{"compound": "Au (gold)", "space_group": "Fm3̄m", "system": "under (111)[11̄0] shear, all other stress components relaxed", "method": "r2SCAN", "remark": "not checked against measurements; so low a stress is rough, and there may be a later peak", "engineering shear strain γm corresponding to the stress maximum [%]": 8.3}
{"compound": "Rh", "space_group": "Fm-3m", "system": "in shear on (110) along [1-10], other stresses relaxed", "method": "r2SCAN", "remark": "not checked against measurements; run without spin, though a magnetic state lies lower at the highest stress; in r2SCAN an instability sets in before the peak", "engineering shear strain γm corresponding to the stress maximum [%]": 22.5}